Calculated properties

compound  space group  case  functional  remark  result
YNbN2  R-3m  -  DFT-PBEsol  -  directionally averaged resistivity–mean free path product 10.43 10⁻¹⁶ Ω m²; in-plane ρλ product 8.923 10⁻¹⁶ Ω m²; ρλ product along [001] 15.74 10⁻¹⁶ Ω m²; Poisson's ratio from the Hill-averaged bulk and shear moduli 0.246; longitudinal wave velocity of the polycrystalline aggregate 7.868 km/s; polycrystalline transverse sound velocity 4.569 km/s
V2MoCr  Fm-3m, #225  +1.5% uniaxial strain along [110]  HISS  without LO-TO splitting  highest-frequency Γ mode without LO–TO splitting 349 cm-1